First-principles data

Within LC-ωPBE-D3(BJ)/SMD//B3LYP-D4, Si-O hydrolysis in Si(NH₂)₂(OH)-OSiH₃ (SiON cluster model, aqueous, H₃PO₄-assisted) (1 M etchant, 3 more waters treated explicitly, associative channel) (remark: this method missed its lab check; the change with temperature is unreliable; probably overstates the barrier, as another protonated group would leave first) is found to have a log10 of the per-bond transition state theory rate in s⁻¹ at 80 °C in 1 M etchant of 4.1 and a log10 of the per-bond transition state theory rate in s⁻¹ at 160 °C in 1 M etchant of 5.5.